Calculated properties

[PBEsol+U] KCuF2 [R-3m]: volume = 20.6 Å³/atom
[r²SCAN+D3(BJ)-ATM] orthorhombic Ba2 O5 Y2 [Ima2, No. 46]: volume = 18.4 Å³/atom
[r²SCAN+rVV10] Ir7Al [Fm-3m]: volume = 14.1 Å³/atom
[HSE06] CdTa3B8 [P6/mmm]: volume = 10.0 Å³/atom
[HSE06] tetragonal Ba2 Ca7 Sr1 Zn2 [I4mm, No. 107]: volume = 41.8 Å³/atom
[HSE06] triclinic Cu4 S3 Se5 Si2 Zn2 [P1, No. 1]: volume = 20.3 Å³/atom
[HSE06] rhombohedral Br1 I1 P2 Sr4 [R-3m, No. 166]: volume = 33.5 Å³/atom
[MS2] trigonal Li1 Se2 Y1 [P3m1, No. 156]: volume = 25.1 Å³/atom